The etch step (*O)2SiF2 + HCOOH(g) → (*O)SiF2(OCHO) + *OH (HCOOH breaking the Si-O back bond) on OH-covered SiO2 (0001) surface (α-quartz model) with 9.7 silanediol-type hydroxyls per nm², counted as OH (1.44 nm² cell) was studied in transition-state theory on r2SCAN+rVV10 (remark: this method missed its lab check on barriers), where its common logarithm of the reaction frequency per free site in s⁻¹ at 25 °C, gas supplied at 1 Torr equals -18.3, its common logarithm of the reaction frequency per free site in s⁻¹ at 250 °C, gas supplied at 1 Torr equals -10.7, its common logarithm of the reaction frequency per free site in s⁻¹ at 600 °C, gas supplied at 1 Torr equals -6.6, its log10 k (k in s⁻¹) at 25 °C, starting from the adsorbed state equals -18.3, its log10 k (k in s⁻¹) at 250 °C, starting from the adsorbed state equals -5.6 and its log10 k (k in s⁻¹) at 600 °C, starting from the adsorbed state equals 1.1.
The etch step (*Si)2(*SiH)SiCl + HCl(g) → (*Si)(*SiH)SiCl2 + *SiH (HCl breaking the Si-Si back bond) on mono-H-terminated Si(100)-(2×1) (one H bonded to each dimer atom) (1.18 nm² cell) was studied in transition-state theory on rev-vdW-DF2//r2SCAN+rVV10 (remark: r2SCAN+rVV10 missed its lab check on barriers; other bonds change too), where its common logarithm of the reaction frequency per free site in s⁻¹ at 25 °C, gas supplied at 1 Torr equals -17.8, its common logarithm of the reaction frequency per free site in s⁻¹ at 250 °C, gas supplied at 1 Torr equals -8.9, its common logarithm of the reaction frequency per free site in s⁻¹ at 600 °C, gas supplied at 1 Torr equals -4.1, its log10 k (k in s⁻¹) at 25 °C, starting from the adsorbed state equals -11.2 and its log10 k (k in s⁻¹) at 250 °C, starting from the adsorbed state equals -1.3.